Calculated properties

r2SCAN+rVV10 gives ScSiSe3 [R-3, rhombohedral] an E(VB) − E(VB−1) of 0.32 eV.
r2SCAN predicts that YLi3Se3 [R-3, rhombohedral] has an E(VB) − E(VB−1) of 0.07 eV.
r2SCAN gives RhLi2NaH6 [P-3m1, trigonal] an E(VB) − E(VB−1) of 0.00 eV.
r2SCAN+rVV10 predicts that Nd4S3Br6 [C2/c, monoclinic] has an E(VB) − E(VB−1) of 0.00 eV.